According to r2SCAN, LaRh3Si7 (space group R-3c) has a shortest Rh–Si distance of 2.44 angstrom and a shortest La–Rh distance of 3.12 angstrom. At the r²SCAN+rVV10 shifted to the HSE06 gap level, C16H11ClOSe (space group P-1) shows a 589 nm refractive index along an indicatrix axis inclined at 36° to a of 1.82, a refractive index at 45° from [001] at a wavelength of 589 nm of 1.95 and a refractive index n at 34° from [010] (λ = 589 nm) of 2.16. According to r2SCAN, CaZn2TcN4 (space group Pmn21) has a magnetic moment of 0.0 μ_B/atom. At the r²SCAN+rVV10 level, K2SrThS4 (space group P2/m) shows an energy separation between the two highest valence bands of 0.02 eV.